{"formula": "cubic ordered V3As0.5P0.5", "sg": "Pm-3, No. 200", "xc": "SevenNet-0 (machine-learned potential)", "volume [Å3/atom]": 13.1}
{"formula": "tetragonal Sr2MgAu3Al4", "sg": "P-4m2, No. 115", "case": "neutral strontium interstitial (Sr_i), 30 atoms per supercell", "xc": "BEEF-vdW", "density of states within about 0.4 eV of the Fermi energy [states/eV per atom]": 0.441}
{"formula": "In4Ga3P2As5", "sg": "R3m", "xc": "HSEsol", "calculated largest energy gap near the Fermi level [eV]": 0.405, "calculated ε(lowest unoccupied) − ε(highest occupied) [eV]": 0.405}
{"formula": "(001) cubic AgS2 surface", "sg": "Pa-3, No. 205", "case": "15.3 Å thick layer", "xc": "vdW-DF-cx", "workfunction [eV]": 5.18}
{"formula": "(110) tetragonal Sc5Ag4Al surface", "sg": "P4/mmm, No. 123", "case": "7.2 Å thick layer", "xc": "HSE12", "calculated band-gap energy [eV]": 0.00}
{"formula": "orthorhombic Li2SnS2Se", "sg": "Cmc2_1, No. 36", "xc": "DFT-HSE06", "formation energy per atom [eV atom⁻¹]": -0.97}
{"formula": "tetragonal Ti5Te4", "sg": "I4/m, No. 87", "xc": "DFT-PBEsol", "a-axis length [Å]": 10.08, "length of lattice vector c [Å]": 3.659, "experimental value": "a = 10.16, c = 3.77 Å (Te4Ti5 type)"}
{"formula": "ZrTi2V2N5", "sg": "I4/mmm", "case": "(110) surface, 4.2 Å film", "xc": "DFT-HSE06", "remark": "doubtful: it includes the strain energy of another functional's geometry", "specific surface energy [J m⁻²]": 1.17}
{"formula": "hexagonal ordered LaAs0.5Sb0.5", "sg": "P6_3/mmc, No. 194", "xc": "DFT-r2SCAN", "volume [Å3/atom]": 33.0}
{"formula": "(100) tetragonal CaPtCuGa2 surface", "sg": "P4/nmm, No. 129", "case": "4.3 Å thick layer", "xc": "DFT-PBEsol", "specific surface energy [J m⁻²]": 1.11}
{"formula": "γ-TiAl", "case": "gadolinium-on-titanium substitution (GdTi), 1 out of 16", "xc": "DFT-r2SCAN", "remark": "doubtful", "substitutional energy [eV]": 1.02}
{"formula": "tetragonal MnNi14Sn", "sg": "P4/mmm, No. 123", "case": "neutral nickel vacancy (VNi) (site 2 of 5), 32 atoms per supercell", "xc": "PBEsol+DMFT", "maximum PM-phase persistent d-shell moment [μ_B]": 3.565, "largest equal-time local magnetic moment of any d shell [μ_B]": 3.720}
{"formula": "(110) tetragonal Hf4NbC2N3 surface", "sg": "I4mm, No. 107", "case": "9.0 Å thick layer", "xc": "r2SCAN+SOC", "remark": "doubtful: it includes the strain energy of another functional's geometry", "specific surface energy [J m⁻²]": 1.61}
{"formula": "(100) tetragonal MnPdP surface", "sg": "P4/nmm, No. 129", "case": "3.6 Å thick layer", "xc": "DFT-r2SCAN", "remark": "doubtful", "workfunction [eV]": 4.13}
{"formula": "SiO2", "sg": "C2/m", "case": "As substituting for O (site 8 of 8), 1 in 24", "xc": "HSE12s", "calculated largest energy gap near the Fermi level [eV]": 2.670, "calculated ε(lowest unoccupied) − ε(highest occupied) [eV]": 2.670, "total magnetic moment per cell [μ_B]": 1, "maximum site-projected spin moment [μ_B]": 0.413, "experimental value": "undoped SiO2 (phase not stated): band gap = 9.0 eV (indirect)"}
{"formula": "monoclinic AgHS", "sg": "C2/m, No. 12", "case": "neutral interstitial oxygen atom (O_i), 24 atoms per supercell", "xc": "TPSSh", "calculated largest energy gap near the Fermi level [eV]": 1.499, "calculated ε(lowest unoccupied) − ε(highest occupied) [eV]": 1.499}